Computed values

PBEsol gives FeCo2Ge (P4/mmm) an a-axis lattice constant of 3.930 Å, a unit cell dimension c of 2.929 Å, a calculated density of 9.044 g/cc, a mean NN distance of 2.451 Å, a minimum first-shell distance around Ge of 2.451 Å and a largest Ge–ligand distance in the first coordination shell of 2.451 Å.
HSE06 predicts that AsInS₂ (C2/m, No. 12) (remark: doubtful: it includes the strain energy of another functional's geometry) has a formation enthalpy of -0.38 eV/atom.
HSE06+D3 predicts that Ga₃SSe₂ (P3m1, No. 156) (-0.75% biaxial strain in the (0001) plane) has a theoretical Eg^dir of 2.184 eV, a hole effective mass (harmonic mean over directions) of 0.442 m₀, a strain energy per atom of 1.176 meV/atom and a mean in-plane stress (negative in compression) of -0.965 GPa.
PBE0 gives RbSbTe₂ (R3m, No. 160) a theoretical Eg^dir of 2.364 eV.